First-principles data

amorphous In-Zn-O with In:Zn = 1:5, O atom (bonded to 2 In and 2 Zn; 3.22 Å from the defect) at an O vacancy with one H 2.6 Å away (charge +1; as H on metal; the missing O was bonded to 1 In and 3 Zn; the metals nearest to the vacant site are Zn at 2.4 Å, Zn at 2.6 Å, Zn at 2.7 Å, In at 2.9 Å and Zn at 3.1 Å) / LAK on r2SCAN geometries (remark: such values missed their lab check; a learned potential made the glass; includes a lasting rearrangement of the glass) / ¹⁷O quadrupole coupling C_Q (eQV_zz/h): -3.04 MHz